{"compound": "a-InGaZnO₄ cooled at a rate of 270 × 10¹² K/s", "system": "Ga atom (bonded to 4 O; 3.93 Å from the defect) at interstitial H (charge +1; as a hydroxyl; nearest metals Zn at 2.3 Å, Zn at 2.4 Å, Ga at 2.5 Å, Ga at 2.8 Å and In at 3.2 Å)", "method": "HSE06 on r2SCAN geometries", "remark": "such values missed their lab check; a learned potential made the glass", "C_Q (e²qQ/h) of ⁷¹Ga [MHz]": -22.7}